[r2SCAN on r2SCAN+rVV10 geometries] free-standing HfO2 slab (parent phase: monoclinic P21/c, orientation: (-111), cation layers: 6), aluminum doping in the outermost cation plane, 2 Al in place of Hf plus 1 O vacancy per 44 Å², bare surfaces (remark: not checked against measurements): Al solution energy referenced to α-Al2O3 and m-HfO2 = 0.830 eV per Al, doping-induced change in the vacuum level difference (dopant-side surface minus opposite surface) = 0.18 eV
[r2SCAN+rVV10] slab model of the orthorhombic Pca21 ZrO2 (100) surface (free-standing, 6 cation layers), polar axis c, 1×2 cell, bare, doped with 2 Al for Zr and 1 O vacancy per 51 Å² cell, dopants in the middle layers (remark: not checked against measurements; includes the doped film's leaving its phase): Al solution energy referenced to α-Al2O3 and m-ZrO2 = 0.785 eV per Al, absolute difference in vacuum-level step between the doped and undoped films = 0.24 eV